Computed values

Within SCAN, monoclinic Cu₂Ga₂SeSTe₂ (space group C2) (remark: doubtful: it includes the strain energy of another functional's geometry) is found to have an energy of formation of -0.41 eV per atom.

Within PBEsol, tetragonal NbIrAl₂ (space group P4/mmm) is found to have an energy of formation of -0.63 eV per atom.

cubic Mn₃Pt (space group Pm3̄m) was studied in optB88-vdW (remark: doubtful: it includes the strain energy of another functional's geometry), where its energy of formation equals -0.03 eV per atom.

Ag2ZrTeO6 (space group R3) was studied in MACE-MPA-0 (machine-learned potential), where its energy of formation equals -1.53 eV per atom.

millerite (nickel monosulfide) was studied in LAK (remark: doubtful: it includes the strain energy of another functional's geometry), where its energy of formation equals -0.39 eV per atom. Experiment gives it a formation enthalpy of -82 kJ/mol (millerite, 298.15 K).

Within HSE06, trigonal Ti₂SiO₆ (space group P3̄1m) is found to have an energy of formation of -2.83 eV per atom.

Within PET-OMat-S (machine-learned potential), AgLiSn2Br6 (space group R3) is found to have an energy of formation of -0.97 eV per atom.

tetragonal La₂ScZn (space group P4mm) was studied in N12, where its energy of formation equals -0.11 eV per atom.